First-principles data

Q: What does LAK on r2SCAN geometries give for an In atom (bonded to 5 O; 3.40 Å from the defect) at interstitial H (charge -1; as H on metal; nearest metals In at 1.9 Å, In at 2.3 Å, Zn at 2.6 Å, Zn at 2.9 Å and In at 3.2 Å) in indium zinc oxide (amorphous, 5 In per 1 Zn) (remark: such values missed their lab check, which had only other elements; a learned potential made the glass; usually not the lowest form at this charge)?
A: The ¹¹⁵In C_Q is -202 MHz.

Task: estimate the collision-limit rate theory on PBE0-D3(BJ)//ωB97X-D3(BJ) result for the gas-phase protolysis SnCl2 + CH3OH → Sn(CH3O)Cl + HCl (remark: the same calculation in ωB97M-V missed its lab check on rates; no saddle was found, and the real rate may be far lower).
Answer: log10 of an upper limit on the rate constant (cm³ molecule⁻¹ s⁻¹) at 100 °C in the high-pressure limit -17.8, log10 of an upper limit on the rate constant (cm³ molecule⁻¹ s⁻¹) at 200 °C in the high-pressure limit -16.2, log10 of an upper limit on the rate constant (cm³ molecule⁻¹ s⁻¹) at 300 °C in the high-pressure limit -15.1 and log10 of an upper limit on the rate constant (cm³ molecule⁻¹ s⁻¹) at 400 °C in the high-pressure limit -14.3

Task: estimate the RPBE//r2SCAN+rVV10 result for the reaction 1/2 F2(g) → F(surface) on initially unpassivated iridium (111) surface with fluorine adsorbed to an areal density of 1.3 atoms/nm² (0.76 nm² surface cell) (remark: r2SCAN+rVV10 missed its lab check).
Answer: coverage-averaged reaction energy, 0 → this coverage -2.19 eV

Task: estimate the detailed balance with unit sticking on optB88-vdW//rev-vdW-DF2 result for cyclo[CH2CH2CH2CH2CH2CH2] adsorbed on the mixed Ru/Si-terminated (110) surface of CsCl-type RuSi (remark: the same calculation in rev-vdW-DF2 missed its lab check on binding energies).
Answer: log10 k_des(200 °C) in s⁻¹ 9.0, log10 k_des(300 °C) in s⁻¹ 10.1 and log10 k_des(400 °C) in s⁻¹ 10.8

Task: estimate the harmonic transition-state theory on r2SCAN+rVV10//rev-vdW-DF2 result for Ru(C2H5)* + H* → Ru* + C2H6* on Ru(0001) (remark: the same calculation in rev-vdW-DF2 missed its lab check on barriers; only an estimate, as no saddle converged).
Answer: log10(k_f/s⁻¹) at 200 °C, per site at unit coverages 3.9, log10(k_f/s⁻¹) at 300 °C, per site at unit coverages 5.6, log10(k_f/s⁻¹) at 400 °C, per site at unit coverages 6.9 and log10 k_b (s⁻¹ per site, unit coverages) at 300 °C 10.0

Task: estimate the HSE06 on r2SCAN geometries result for a Zn atom (bonded to 5 O; 3.33 Å from the defect) at interstitial H (charge +1; as a hydroxyl; nearest metals In at 2.5 Å, In at 2.6 Å, Zn at 2.7 Å, In at 2.8 Å and Zn at 2.8 Å) in amorphous oxide with a metal composition of In:Ga:Zn = 1:1:2 (remark: such values missed their lab check; a learned potential made the glass).
Answer: ⁶⁷Zn quadrupole coupling constant (C_Q) -6.1 MHz

Q: What does PBE0-D3(BJ) give for the gas-phase reaction B(NEtMe)3 → B(NHMe)(NEtMe)2 + C2H4?
A: The transition-state imaginary wavenumber (magnitude) is 642 cm^-1, the d_TS(C-H), breaking bond is 1.774 Å, the d_TS(N-C), breaking bond is 1.575 Å and the d_TS(N-H), forming bond is 1.112 Å.

Task: estimate the ωB97M-V//ωB97X-D3(BJ) result for the gas-phase dissociation RhCp(PF3)⁻ → Rh(PF3)⁻ + Cp (remark: not checked against measurements).
Answer: energy change on dissociation at 0 K 3.42 eV

Q: What does r2SCAN+rVV10 give for the reaction HF(g) → F(surface) + 1/2 H2(g) on initially bare InP(110), after adsorbing 8.2 F per nm² (1.47 nm² cell) (remark: this method missed its lab check on metals; a rebuilt layer, which a real surface needn't reach)?
A: The coverage-averaged reaction energy, 0 → this coverage is -0.70 eV.

Q: What does PBEsol ΔSCF on r2SCAN+rVV10 geometries give for a C atom (in C4F3; bonded to 2 C, and to Ru of the surface) of reacted hexafluorobutadiene (split into 3 × F (on Al and Ru) and C4F3 (on Al and Ru)) on clean RuAl(110) (at a coverage of 1.00/nm²) (remark: its lab check passed, but had no case like this; other products may be lower)?
A: The BE(C 1s) relative to the Fermi edge with single-line experimental calibration is 284.44 eV.

Task: estimate the DFT (LDA) result for B1-phase ZnO with Li occupying 25% and Sc occupying 25% of cation sites (zero pressure, one Zn24Li12Sc12O48 SQS) (remark: the same calculation in HSE06 missed its lab check).
Answer: calculated bandgap (counting any defect levels) 2.8 eV

Task: estimate the TASK result for an O vacancy with added H near the interface of amorphous SiO2 on amorphous InGaZnO4 (model 2) (6.6 Å into the amorphous InGaZnO4 from interface 1) (remark: one site in one model; a metastable level in HSE06; the passivant doesn't stay bonded at the defect; the same calculation in HSE06 missed its lab check).
Answer: defect level (+2/+1) above E_V of a-InGaZnO4 1.02 eV

Q: What does optB88-vdW//rev-vdW-DF2 give for the reaction Mo((CH3)3CN)2(N(CH3)2)2* + O* → Mo((CH3)3CN)2(CH3NCH2)(N(CH3)2)* + OH* on Mo(110) (remark: the same calculation in rev-vdW-DF2 missed its lab check)?
A: The activation barrier with respect to the separately adsorbed reactants is 1.53 eV.

Task: estimate the PBE0-D3(BJ) on r2SCAN+rVV10 geometries result for one Ar atom in SiO2 (amorphous) (most favorable site in one cell, center to nearest glass atom 3.38 Å before insertion, shortest contact after insertion 3.40 Å for Ar–O) (remark: not checked against measurements; a learned potential made the glass).
Answer: solution energy (relative to the free gas, negative if bound) -0.22 eV

Q: What does r2SCAN-D4//ωB97X-D3(BJ) give for dissociative electron attachment to gas-phase CdH yielding H⁻ and Cd (remark: not checked against measurements)?
A: The thermodynamic threshold energy at 0 K is 0.24 eV.

Task: estimate the PBEsol on r2SCAN geometries result for an extra Zn atom in organosilicate glass (SiCOH) with one methyl group to each Si (charge +2, Fermi level at mid-gap, mean over cells' lowest sites) (remark: not checked against measurements; the glass is a bond-switching model).
Answer: solution energy relative to bulk Zn 3.80 eV and insertion energy relative to an isolated Zn atom 2.21 eV

Q: What does PBE0-D3(BJ)/SMD//B3LYP-D4 give for the Br2-induced oxidation in water of the Ge–Te linkage in a GeH2(OH)–TeGeH3 cluster representing GeTe (extra explicit H2O: 3, etchant: 1 mol/L, reaction type: multistep oxidation) (remark: this method missed its lab check; rough, as its top isn't a saddle)?
A: The overall free-energy barrier ΔG‡ (25 °C, largest climb from the reactants or any earlier minimum) is 23.0 kJ mol⁻¹ and the base-10 logarithm of the per-bond Eyring rate in s⁻¹ at 25 °C and an etchant concentration of 1 mol L⁻¹ is 8.8.

Q: What does r2SCAN+rVV10//rev-vdW-DF2 give for the reaction acac* → CH3C(O)CHC(CH2)O* + H* on Si-terminated NiSi2(111) (acac: acetylacetonate) (remark: the same calculation in rev-vdW-DF2 missed its lab check)?
A: The intrinsic activation energy of the surface step, from the adsorbed reactant is 0.58 eV.

Q: What does PBEsol (partly with r2SCAN force constants) + T-matrix and Boltzmann transport give for Sn_{As} in zinc-blende AlAs [F-43m] (defects of charge -1, ignoring scattering from mobile carriers) (remark: the same calculation in r2SCAN missed its lab check on dopants that give free carriers; the defect's scattering is probably a little low)?
A: The defect concentration for a 10% reduction in lattice thermal conductivity at 300 K is 6.5e+18 cm^-3 and the defect concentration for a 50% reduction in lattice thermal conductivity at 300 K is 1.1e+20 cm^-3.

Task: estimate the DFT (LDA) result for Y,Ga-codoped polar orthorhombic (Pca2_1) Hf0.5Zr0.5O2 with Y on 3.12% and Ga on 3.12% of the cation sites and compensating vacancies on 1.56% of the O sites (zero stress, single Hf15Zr15YGaO63 SQS, lowest-energy unconstrained switching path found, 32 f.u. reversed) (remark: not checked against measurements).
Answer: switching barrier E_b 30.1 meV per formula unit

Q: What does HSE06 on r2SCAN geometries give for a Ga atom (bonded to 4 O and 1 H; to 4 O without the defect; 1.96 Å from the defect) at interstitial H (charge -1; as H on metal; nearest metals Zn at 1.6 Å, Ga at 2.0 Å, Zn at 3.0 Å, Zn at 3.1 Å and In at 3.2 Å) in InGaZnO4 in a low-density amorphous state at 5.53 g/cm³ (remark: such values missed their lab check; a learned potential made the glass; usually not the lowest form at this charge)?
A: The ⁷¹Ga NMR quadrupolar coupling parameter C_Q is -24.2 MHz.

Task: estimate the ωB97M-V/SMD//B3LYP-D4 with no outer waters and a literature proton hydration energy result for the aqueous half-reaction [CuBr(H2O)4]⁺ + e⁻ ⇌ [CuBr(H2O)3] + H2O (remark: this method missed its lab check; the method's mean absolute error on like measurements is 0.49 V).
Answer: standard electrode potential relative to the standard hydrogen electrode (SHE) 0.78 V

Q: What does RPBE//rev-vdW-DF2 give for the scission of surface-bound PO into adsorbed O and P on the Si-terminated (011) plane of PtSi (Miller indices referred to axes with b < a < c)?
A: The intrinsic activation energy of the surface step, from the adsorbed reactant is 1.03 eV.

Q: What does HSE06 (relaxed in HSE06) give for O_i defect in amorphous In-Ga-Zn oxide, cation ratio In:Ga:Zn = 5:1:6 (remark: a learned potential made the glass; not checked against measurements, and a related check on crystals missed)?
A: The site-to-site variation (standard deviation) of the 0/-2 defect level is 0.17 eV, the site-to-site variation (standard deviation) of the 0/-1 defect level is 0.30 eV, the site-to-site variation (standard deviation) of the -1/-2 defect level is 0.22 eV, the site-to-site standard deviation of the charge transition level ε(0/-2) relative to the VBM is 0.17 eV, the site-to-site standard deviation of the charge transition level ε(0/-1) relative to the VBM is 0.30 eV and the site-to-site standard deviation of the charge transition level ε(-1/-2) relative to the VBM is 0.21 eV.